First-principles data

According to rev-vdW-DF2, GeH<sub>4</sub> adsorbed on the bare (110) facet of Mo (coverage 0.89 per nm², reacted: split into GeH (on Mo) and 3 × H (on Mo), 3 Ge-H bonds opened) has a d<sub>min</sub>(Ge_ads-Mo_surf) of 2.52 angstrom.